DFT results

| crystal | space group | case | theory | mean distance from O to 2 Ge neighbours (for the defect's O, 64-site cell, one k-point) [Å] | mean distance from N to 2 Ge neighbours (for the defect's N, 64-site cell, one k-point) [Å] |
|---|---|---|---|---|---|
| diamond-cubic Ge | Fd-3m | N on Ge's site next to interstitial O, at the measured lattice, charge +1, Cs symmetry | RPBE | 1.796 | 2.055 |